Computed values

1. Na2Ba3HgPo2Te2 (space group R-3m, No. 166): r²SCAN+rVV10 crystal density 5.90 g/cm3, energy above the lowest-energy combination of other phases 37 meV per atom, cohesion energy 3.42 eV per atom
2. BaAc2Al2TiO9 (space group P3m1, No. 156): HSE06 computed energy gap 4.57 eV
3. Ba2HfSnO6 (space group Fm-3m, No. 225): HSE06 magnetic moment per atom 0.00 μ_B/atom
4. Zr6Pd16Zn7 (space group Fm-3m, No. 225), interstitial C atom (C_i): r2SCAN binding energy of an extra carbon atom to the host lattice 1.42 eV, V(host + one C atom) − V(host) -1.2 Å^3, net spin moment change of the simulation cell after inserting one carbon atom 0.00 μB
5. KAg2Se2 (space group I4/mmm, No. 139): r2SCAN enthalpy of formation -0.53 eV per atom
6. Zn2TiSnN4 (space group Pmn21): HSE06 computed smallest direct band-gap energy E_g,dir 3.19 eV, computed band gap in the presence of spin-orbit coupling 3.10 eV
7. Ti8MoC6Sb2 (space group Cm, No. 8): r2SCAN bulk modulus B_0 161 GPa
8. Nb2VO6 (space group P4_2/mnm, No. 136): r2SCAN maximum atomic magnetic moment μ_max 1.89 μB, saturation magnetization 0.00 T, min(E_non-FM) − E_FM -15.5 meV per magnetic atom
9. RbGa6Ge (space group R-3m, No. 166): r²SCAN+rVV10 enthalpy of formation -0.09 eV per atom
10. K8Zn4Ge4O15 (space group P2_1, No. 4): r2SCAN enthalpy of formation -1.82 eV per atom
11. sigma-W2Re3: r2SCAN elastic shear modulus 141 GPa, Young's modulus 373 GPa
12. Ga8SbAs7 (space group Pmm2): the study of doping limits (r²SCAN, against HSE06's band edges) upper limit of the Fermi level under n-type doping, measured down from the CBM -0.34 eV, p-type dopability limit above the valence band edge -1.04 eV
13. EuCu18In9Ga7HfO36 (space group P3m1, No. 156): r2SCAN crystal density 6.46 g/cm3, energy above the lowest-energy combination of other phases 84 meV per atom, cohesion energy 4.55 eV per atom, N(E_F) 0.10 per eV per atom
14. Ag2CdSnSe2S2 (space group P2_1, No. 4): HSE06 computed energy gap 1.16 eV
15. Sb2Te2S (space group R-3m, No. 166): r²SCAN+D4 magnetic moment per atom 0.00 μ_B/atom
16. KTl3Cr2V2Cl10F2 (space group P1), (1-10) surface: r2SCAN surface energy σ 0.10 J m-2
17. Zr3Si (space group P4_2/n, No. 86), (111)-oriented surface: r2SCAN electron work function 3.53 eV
18. Zr12Ge5C8 (space group P-62m, No. 189): r2SCAN volume per atom 15.7 Å^3/atom
19. BeGe2O5 (space group Pnnm, No. 58): r2SCAN volume per atom 10.4 Å^3/atom
20. Ru2B (space group P6_3/mmc, No. 194): r2SCAN magnetic moment per atom 0.00 μ_B/atom
21. SrLu2O4 (strontium lutetium oxide) (space group Pnma, No. 62): r2SCAN magnetic moment per atom 0.00 μ_B/atom
22. Ba4Ga2O7 (space group P2_1/c, No. 14): r2SCAN crystal density 5.85 g/cm3, energy above the lowest-energy combination of other phases -41 meV per atom, cohesion energy 5.25 eV per atom
23. Ni7Pd (space group Fm-3m, No. 225): r2SCAN enthalpy of formation 0.04 eV per atom
24. ZnAl2P2S (space group Pmn2_1, No. 31): HSE06 with spin-orbit coupling where it matters, averaged at 300 K direction-averaged hole mass from HSE06 0.49 m_e
25. MgNi3B2 (space group P6_222, No. 180), (10-10)-oriented surface: RPBE carbon adsorption energy calculated with the RPBE functional 1.81 eV
26. Ba2ZnSe3 (space group Pnma, No. 62), neutral missing Zn atom (VZn): r²SCAN+rVV10 M_tot(with vacancy) − M_tot(pristine) 0.00 μB
27. Hf6Ga3Ge6SiTe2 (space group Imm2, No. 44): r²SCAN+rVV10 Wulff shape elongation 1.03, flatness of the minimum-surface-energy crystal shape 5.74, percentage area of the main crystallographic form in the equilibrium habit 75 %, mean specific surface energy of the Wulff polyhedron 0.59 J m-2, E_f of a 5 nm nanoparticle -0.464 eV per atom, sphericity (Wulff construction) 0.58
28. CoNi7Pt13Cu4Au3 (space group P4mm, No. 99): r2SCAN (remark: the magnetic order is undecided) maximum atomic magnetic moment μ_max 2.25 μB, saturation magnetization 0.39 T, abs(P(E_F)) 54 %, min(E_non-FM) − E_FM 0.0 meV per magnetic atom
29. ZnInGaO4 (indium gallium zinc oxide) (space group P2/m, No. 10): r²SCAN+rVV10 elastic shear modulus 63 GPa, Young's modulus 169 GPa
30. Y4As2S3 (space group P2/m): r²SCAN+D4 magnetic moment per atom 0.00 μ_B/atom
31. Pt3B (space group P6_322, No. 182), (20-21)-oriented surface: RPBE surface energy σ 1.25 J m-2
32. Hg3Hf6N4 (space group R-3m): r2SCAN enthalpy of formation -1.20 eV per atom